{"compound": "TiPdP(001) surface", "space_group": "Pnma", "system": "7.3 Å film", "method": "PBEsol", "mean distance to the nearest neighbour [Å]": 2.435, "distance between the film's outermost nuclei [Å]": 5.783, "shortest distance between two atoms [Å]": 2.386}
{"compound": "D022 TaAl3", "system": "W-for-Ta substitution, 1 in 9", "method": "r2SCAN", "lattice constant a [Å]": 3.831, "lattice constant c [Å]": 8.474, "mean distance from the doped site to its 12 nearest neighbours [Å]": 2.801, "change in volume per atom [%]": -0.630}
{"compound": "Sb6SeTe8", "system": "neutral Te vacancy (site 2 of 4) in a sheet, 30-atom cell", "method": "r2SCAN", "electron affinity [eV]": 4.21}
{"compound": "Hf2STe3", "space_group": "C2/m", "system": "two-dimensional (2D) nanosheet, 2 layers", "method": "HSE12", "remark": "doubtful", "calculated smallest direct gap [eV]": 0.366}
{"compound": "In4P3As", "space_group": "I212121", "system": "Ge-for-As substitution, 1 in 4", "method": "GAM", "remark": "doubtful", "calculated widest gap near the Fermi level [eV]": 0.536}
{"compound": "CaP4(010) surface", "space_group": "P21/c", "system": "5.2 Å film", "method": "PBEsol", "calculated smallest direct gap [eV]": 0.546}
{"compound": "mitrofanovite Pt3Te4", "method": "HSE06", "density of states within about 0.4 eV of the Fermi level [states/eV per atom]": 0.265}
{"compound": "Ca2LaN2", "space_group": "R-3m", "system": "neutral La-on-Ca antisite defect, 35-atom cell, from the pure elements", "method": "r2SCAN+D3(BJ)", "formation energy [eV]": -0.72}
{"compound": "Ba2LaRuO6", "space_group": "R-3", "system": "Lu-for-Ba substitution, 1 in 6", "method": "PBE0", "remark": "not the ground state; doubtful", "calculated widest gap near the Fermi level [eV]": 1.139}
{"compound": "MnFe2Al3(101) surface", "space_group": "P4/mmm", "system": "10.8 Å film", "method": "r2SCAN", "density of states within about 0.2 eV of the Fermi level [states/eV per atom]": 0.570, "spin polarisation near the Fermi level [%]": -1.89, "largest spin moment on one atom [μB]": 3.539}
{"compound": "In4PAs3(11-20) surface", "space_group": "R-3m", "system": "9.9 Å film", "method": "LDA", "work function [eV]": 4.78}
{"compound": "MnIr4(001) surface", "space_group": "I4/m", "system": "7.6 Å film", "method": "PET-OMat-S (machine-learned potential)", "remark": "not the ground state", "surface energy [J/m²]": 2.86}
{"compound": "ZrTa5C6", "space_group": "P2/m", "system": "neutral C vacancy (site 3 of 4), 24-atom cell", "method": "r2SCAN", "mean outward shift of the defect site's first shell of neighbours [Å]": 0.061, "largest shift of a host atom [Å]": 0.113}
{"compound": "Ta2CN", "space_group": "P-6m2", "method": "r2SCAN", "density of states within about 0.4 eV of the Fermi level [states/eV per atom]": 0.487}
{"compound": "chalcopyrite AgAlTe2", "system": "Ti-for-Al substitution, 1 in 8", "method": "r2SCAN", "net spin moment of the cell [μB]": 1, "largest spin moment on one atom [μB]": 0.962}
{"compound": "ZrCuGe(001) surface", "space_group": "Pnma", "system": "11.0 Å film", "method": "HISS", "work function [eV]": 3.29}
{"compound": "NiTaO4", "space_group": "I41md", "method": "PET-OMat-S (machine-learned potential)", "remark": "without LO-TO splitting", "highest zone-center phonon frequency [cm⁻¹]": 811}
{"compound": "Ca2Pt2In3Ga", "space_group": "Cm", "system": "Hf substituting for Ca (next to 3 Ga, 7 In and 3 Pt), 1 in 8", "method": "r2SCAN", "density of states within about 0.4 eV of the Fermi level [states/eV per atom]": 0.396}
{"compound": "RaB2SnO6", "space_group": "R-3", "system": "neutral B interstitial, 40-atom cell", "method": "optB88-vdW", "net spin moment of the cell [μB]": 1, "largest spin moment on one atom [μB]": 0.386}
{"compound": "WZnAl2(100) surface", "space_group": "I-4m2", "system": "5.5 Å film", "method": "SCAN+rVV10", "remark": "doubtful: it includes the strain energy of another functional's geometry", "surface energy [J/m²]": 2.66}
{"compound": "TiCo5", "space_group": "Cmmm", "system": "(100) surface, 5.2 Å film", "method": "BEEF-vdW", "remark": "doubtful: it includes the strain energy of another functional's geometry", "surface energy [J/m²]": 2.56}
{"compound": "UIr2Si2(100) surface", "space_group": "P4/nmm", "system": "6.1 Å film", "method": "PBEsol", "remark": "not the ground state", "mean distance to the nearest neighbour [Å]": 2.478, "distance between the film's outermost nuclei [Å]": 4.441, "shortest distance between two atoms [Å]": 2.296}
{"compound": "SrIn5", "space_group": "Cmmm", "method": "MACE-MPA-0 (machine-learned potential)", "volume [Å³ per atom]": 28.4}
{"compound": "Si6CGe5", "space_group": "P1", "system": "neutral C-on-Ge antisite (site 3 of 3), 36-atom cell", "method": "LC-ωPBE+SOC", "calculated widest gap near the Fermi level [eV]": 5.084, "calculated gap between filled and empty levels [eV]": 5.084}
{"compound": "MgPb3S4", "space_group": "R-3m", "system": "neutral Pb vacancy (site 2 of 2), 32-atom cell", "method": "HSE06", "calculated widest gap near the Fermi level [eV]": 0.848, "calculated gap between filled and empty levels [eV]": 0.000}
{"compound": "MgAgCl3", "space_group": "P-31m", "method": "HSEsol", "calculated band gap [eV]": 4.51}
{"compound": "Nb6PtAl", "space_group": "Pm-3", "system": "Sn substituting for Al, 1 in 4", "method": "MACE-MPA-0 (machine-learned potential)", "substitution energy [eV]": 0.37}
{"compound": "AuAg5Zn6", "space_group": "Cmmm", "system": "Ga substituting for Zn (next to 6 Ag and 2 Au), 1 in 18", "method": "PET-OMat-S (machine-learned potential)", "substitution energy [eV]": 0.15}
{"compound": "Cd6S5Se", "space_group": "Pmmm", "system": "neutral interstitial Cd, 24-atom cell, from the pure elements", "method": "r2SCAN+rVV10", "remark": "doubtful: it includes the strain energy of another functional's geometry", "formation energy [eV]": 2.52}
{"compound": "GaGeO3", "space_group": "P-31m", "system": "Al-for-Ga substitution, 1 in 6", "method": "WC", "remark": "doubtful: it includes the strain energy of another functional's geometry", "substitution energy [eV]": -3.00}
{"compound": "Co4PtAl5", "space_group": "P4/mmm", "system": "(110) surface, 5.9 Å film", "method": "r2SCAN", "remark": "doubtful", "surface energy [J/m²]": 2.08}
{"compound": "Sn2Si7C", "space_group": "R3m", "system": "neutral C-on-Si antisite defect (site 5 of 7), 40-atom cell, from the pure elements", "method": "r2SCAN", "formation energy [eV]": 1.88}